Calculated properties

Q: What does DFT-r2SCAN give for monoclinic Ca2Sc3Se6 in C2/m, no. 12?
A: The mean bond length between the Se site and its 5 nearest neighbours is 2.805 angstrom.

Q: What does HSE06+D3 give for monoclinic SeBr3 in Cm, no. 8?
A: The mean bond length between the Se site and its 5 nearest neighbours is 2.533 angstrom.